Calculated properties

tin lead selenide (SnPb3Se4), 2D form | DFT (PBE) (remark: doubtful: it includes the strain energy of another functional's geometry) | mixing energy relative to isostructural SnSe and PbSe sheets: 1.592 meV per atom